DFT results

When the Au_Pt defect (next to 4 Bi, 3 Lu and 1 Sc) in LuScPt2Bi2 [R3m, #160] (1-in-8 replacement) is calculated with DFT-r2SCAN (remark: doubtful), the N(E) within ~0.4 eV of EF is 0.179 states/eV per atom.
We ran DFT-r2SCAN on the Al_Zr^{0} defect (site 3 of 3) in Zr10Al6O [P-31m, #162] (calculated in a cell of 34 atoms) and found that its N(E) within ~0.4 eV of EF is 0.749 states/eV per atom.
We ran GFN1-xTB (tight binding) on NbWS2Se2 [P-6m2, #187] (remark: doubtful: it relaxed to a cell whose proportions differ from the given one's by over 8%) and found that its N(E) within ~0.4 eV of EF is 0.576 states/eV per atom.
When the V_Cr^{0} defect in CrTiS4 [Cmmm, #65] (calculated in a cell of 24 atoms) is calculated with DFT-PBE, the N(E) within ~0.4 eV of EF is 0.513 states/eV per atom, the spin polarization near EF is 46.65 %, the total spin magnetic moment of the cell is 2.811 μB and the largest on-site spin moment is 1.963 μB.
We ran RPBE on TiV3O8 [C2/m, #12] and found that its N(E) within ~0.4 eV of EF is 0.485 states/eV per atom, its spin polarization near EF is 89.26 % and its largest on-site spin moment is 1.009 μB.
When the Ge_Si defect (site 1 of 2) in TiPtSi2 [Pmn2_1, #31] (with 12.5% germanium) is calculated with DFT-PBE, the N(E) within ~0.4 eV of EF is 0.431 states/eV per atom.
We ran PBE+D3(BJ) on the Li_i^{0} defect in Mo4S4SeTe3 [P3m1, #156] (calculated in a cell of 36 atoms) (remark: doubtful) and found that its N(E) within ~0.4 eV of EF is 0.157 states/eV per atom.
When SiGe2C [P-4m2] is calculated with DFT-PBEsol, the N(E) within ~0.4 eV of EF is 0.096 states/eV per atom and the energy relative to the composition-weighted average of Ge3C and Si3C in their P-4m2 forms is 71.03 meV per atom.
We ran DFT-r2SCAN on Nb3CP2 [R32] (remark: doubtful) and found that its N(E) within ~0.4 eV of EF is 0.583 states/eV per atom.
When the C_N defect in delta-tungsten mononitride (1-in-18 replacement) is calculated with DFT-r2SCAN, the N(E) within ~0.4 eV of EF is 0.470 states/eV per atom.
When W substituting for Zr (site 1 of 2) in HfZr2TiSi4 [Pm] (1 in 8) is calculated with DFT (LDA), the N(E) within ~0.4 eV of EF is 0.378 states/eV per atom.
We ran DFT-PBEsol on the Sb_In^{0} defect in InAuSb2 [P3m1, #156] (calculated in a cell of 36 atoms) and found that its N(E) within ~0.4 eV of EF is 0.498 states/eV per atom.